- ordered K$_{0.5}$Li$_{0.5}$S (P6$_3$/mmc): LDA hole effective mass m$_h$* harmonically averaged over directions 0.955 m_e
- BaFe$_2$HfO$_6$ (R3): PBE hole effective mass m$_h$* harmonically averaged over directions 2.011 m_e, largest single-site spin moment (m$_{max}$) 3.738 μ_B
- MgBiVO$_5$ (P2$_1$/c), (001) plane strained biaxially by +2.4%: PBEsol (remark: doubtful) hole effective mass m$_h$* harmonically averaged over directions 2.107 m_e
- α-zirconium nitride iodide (Pmmn): LDA (VWN) hole effective mass m$_h$* harmonically averaged over directions 0.361 m_e
- Si2GeO6 (C2): PBEsol (remark: doubtful) hole effective mass m$_h$* harmonically averaged over directions 3.358 m_e
- Ge2SbScTe5 (P3m1): GLLB-SC hole effective mass m$_h$* harmonically averaged over directions 0.126 m_e
- ZrMo$_2$O$_8$ (zirconium molybdate), nanosheet, under an in-plane biaxial strain of +0.5%: LDA (remark: doubtful) hole effective mass m$_h$* harmonically averaged over directions 5.438 m_e
- InAl$_5$N$_6$ (Cm), uniaxial [100] strain of -1.5%, laterally clamped: PBEsol (remark: doubtful) hole effective mass m$_h$* harmonically averaged over directions 0.915 m_e
- tetragonal tungsten(VI) oxide (P4/ncc), (100) plane strained biaxially by +1.5%: PBE (remark: doubtful) hole effective mass m$_h$* harmonically averaged over directions 1.617 m_e
- HfZrSn$_2$Se$_8$ (C2), (010) plane strained biaxially by -2%: r2SCAN (remark: doubtful) hole effective mass m$_h$* harmonically averaged over directions 0.697 m_e
- cristobalite-type boron phosphate (I$\bar{4}$), -0.5% axial strain in the [100] direction: r²SCAN+D4 (remark: doubtful) hole effective mass m$_h$* harmonically averaged over directions 3.655 m_e
- Cd$_2$Zn$_5$O$_7$ (R3m): mBJ hole effective mass m$_h$* harmonically averaged over directions 1.249 m_e
- PbBi$_2$SnO$_6$ (R3): LDA hole effective mass m$_h$* harmonically averaged over directions 1.314 m_e
- Mg$_6$Zn$_2$Te$_7$Se (Imm2), (001) plane strained biaxially by -1.5%: PBEsol hole effective mass m$_h$* harmonically averaged over directions 0.277 m_e, elastic strain energy 3.430 meV atom⁻¹, mean biaxial stress (tension positive) -1.401 GPa
- CaPbSn$_2$O$_6$ (Pmm2): PBE (remark: doubtful) hole effective mass m$_h$* harmonically averaged over directions 1.999 m_e
- Sc4GeO8 (C2/m): r2SCAN (remark: doubtful) hole effective mass m$_h$* harmonically averaged over directions 6.674 m_e